Simulation summary

the reaction Rh(C2H4)2(acac)* + O* → Rh(CH3C(O)CHC(CH2)O)(C2H4)2* + OH* on Rh(111) precovered with 7.6 O per nm², 1.57 nm² cell, acac: acetylacetonate; rev-vdW-DF2 (remark: this method missed its lab check on clean surfaces' barriers; the layer has a lower arrangement that the search missed; the layer rearranges into a higher form than its reference, and a lower one may exist; the search may have missed a lower arrangement of the layer); reaction barrier referenced to the separately adsorbed reactants: 1.25 eV